First-principles data

* ScHf2Zn9, (100) slab, thickness t ≈ 8 Å (ordered-cell indices): vdW-DF3-opt1 mean density of states in a window of roughly ±0.2 eV centred on EF 0.631 states/eV per atom